bare Ru(0001), surface Ru atom (bonded to 9 Ru, and to C of the adsorbate; level with the adsorbate-free surface's top heavy atom; one of 2 alike) beside reacted W(CO)6 (split into C5O5W (on Ru) and CO (on Ru)), coverage 0.99 per nm² by RPBE ΔSCF on r2SCAN+rVV10 geometries (remark: its lab check passed, but had no case like this; other products may be lower) → Ru 3d5/2 BE (vs. EF, one-point calibration to experiment) 279.60 eV, ruthenium 3d5/2 core-electron binding energy shift (ΔCEBE) from the same level in the substrate -0.39 eV